the gas-phase dissociation ICl3 → ICl2 + Cl by B2GP-PLYP-D3(BJ)//ωB97X-D3(BJ) (remark: not checked against measurements) -> BDE(0 K) 1.52 eV
amorphous Si$_{3}$N$_{4}$ surface with 4.3 NH$_{2}$ nm⁻² and 4.3 NH nm⁻², MoCl5 adsorbed on a full inhibitor layer of hexafluoroacetylacetone (enol) (bound by Hhfac + NH2* → C5HO2F6* + NH3; 1.7 per nm²), less one molecule per cell,, 1.16 nm² supercell by rev-vdW-DF2//r2SCAN+rVV10 (remark: not checked against measurements; one patch of a glass that a learned potential made; the slab has a lower form) -> non-dissociative adsorption energy (negative if bound) -1.09 eV
aqueous reaction Si(NH$_{2}$)$_{2}$(OH)-NHSiH$_{3}$ + F⁻ (Si–N cleavage, SiN_x cluster model), 3 extra explicit H2O, [etchant] = 1 M, associative alternative to the lowest pathway found by PBE0-D3(BJ)/SMD//B3LYP-D4 (remark: this method missed its lab check; ωB97M-V's Si-N barriers are far below those from measured etch rates) -> largest free energy barrier at 25 °C measured from the reactants or any preceding minimum 70.2 kJ mol⁻¹
InAs (indium arsenide), P$_{As}$ center, under the most favourable growth conditions for the dopant, Δμ_P = 0 eV and Δμ_As = -0.02 eV relative to the elemental phases by r2SCAN+rVV10 with HSE06 band edges (remark: not checked against measurements) -> E$_{form}$ at the VBM (q = 0) 0.03 eV, defect formation enthalpy with the Fermi energy at midgap 0.03 eV
Ga on Sn's site in free-standing monolayer 1T-SnSe2 by HSE06 (remark: a further charge may be stable) -> most positive stable charge state 2 e, most negative stable charge state -1 e
a 5-atom Ti cluster on TiN(111), with a full layer of O in the places of the next N, unreacted with the surface by r2SCAN+rVV10 (remark: this method missed its lab check; rests on an intact structure that is metastable against reacting with the surface; its magnetic state differs between methods; an idealized termination) -> energy of the heaped or upright form less the flat-lying form 0.61 eV
amorphous TiO$_{2}$ film surface with an areal OH density of 4.1/nm², reaction O-H* + HfCl4 → O-HfCl3* + HCl at a full inhibitor layer of aniline (bound by aniline + OH* → C6H6N* + H2O; 2.7 per nm²), less one molecule per cell,, 1.46 nm² supercell by optB88-vdW//r2SCAN+rVV10 (remark: not checked against measurements; one patch of a glass that a learned potential made) -> saddle-point energy relative to the isolated reactants -1.62 eV, E$_{TS}$ − E$_{IS}$, with the adsorbed state as initial state (IS) 0.77 eV, increase in TS energy caused by the inhibitor, relative to the uninhibited surface, each at its best site -0.24 eV, reaction energy to the adsorbed products, relative to the separated reactants -1.63 eV, reaction energy to the fully separated products, referenced to the separated reactants -1.25 eV
4H-SiC [P63mc], P on Si's site next to interstitial N, 4H polytype, charge +1, spin 1/2, on the quasi-cubic site of Si, about C1 symmetry, nucleus: Si with 4 C at 1.82 to 1.89 Å, 1.82 Å from the atom with the most spin by DD-PBE0 on HSE06 geometries -> site spin magnetisation (Voronoi-cell integration) 0.005 electrons
Ru(0001) with a quarter monolayer of atomic oxygen adsorbed at hcp hollows in a (2×2) arrangement, O atom (in CO; bonded to C) of the adsorbed product of the step Ru(dmbd)(CO)3 → Ru(dmbd)(CO)2* + CO* (dmbd = 2,3-dimethylbutadiene), adsorption density 0.99 nm⁻² by PBEsol ΔSCF on r2SCAN+rVV10 geometries (remark: its lab check passed, but had no case like this; the product may have lower forms) -> O 1s XPS peak position on a Fermi-referenced binding-energy scale calibrated with one measured line 531.98 eV
amorphous oxide with a metal composition of In:Ga:Zn = 2:2:1, Zn atom (bonded to 4 O; 3.05 Å from the defect) at interstitial H (charge -1; as H on metal; nearest metals Ga at 1.6 Å, Ga at 2.4 Å, Zn at 2.5 Å, Zn at 3.0 Å and In at 3.5 Å) by LAK on r2SCAN geometries (remark: such values missed their lab check; a learned potential made the glass; usually not the lowest form at this charge; includes a lasting rearrangement of the glass) -> QCC C_Q for Zn-67 13.6 MHz
the reaction chain-C6* → CCCC* + C2* on Co/Si-terminated CoSi(100), chain-C6: a chain of bare carbon atoms by harmonic transition-state theory on r2SCAN+rVV10//rev-vdW-DF2 (remark: the same calculation in rev-vdW-DF2 missed its lab check on barriers; the barrier may be far too high, as the path may not begin at the reactant's lowest pose; the slab's lower magnetic state isn't used) -> log10 k$_{f}$(200 °C) in s⁻¹ 3.8, log10 k$_{f}$(300 °C) in s⁻¹ 5.2, log10 k$_{f}$(400 °C) in s⁻¹ 6.3, log10 of the reverse rate constant in s⁻¹ at 300 °C, per site at unit coverages 8.4
orthorhombic Lu$_{6}$Ni$_{2}$Sn [Immm], r2SCAN-optimized geometry with lattice parameters a < b < c by LAK + Boltzmann transport with a constant relaxation time (remark: the same calculation in r2SCAN missed its lab check on Hall coefficients for a constant mean free path) -> ordinary R$_{H}$ at 295 K (H ∥ a, low-field limit, negative if electron-like) -3.90 ×10⁻¹⁰ m³/C, ordinary Hall effect (OHE) coefficient in a weak b-axis magnetic field at 295 K (negative for electrons) 8.77 ×10⁻¹⁰ m³/C, R$_{H}$ (ordinary, B → 0, B ∥ c, T = 295 K, negative if electron-like) 7.10 ×10⁻¹⁰ m³/C, 295 K ordinary Hall coeff. (low field, avg. over directions, − for electrons, + for holes) 3.99 ×10⁻¹⁰ m³/C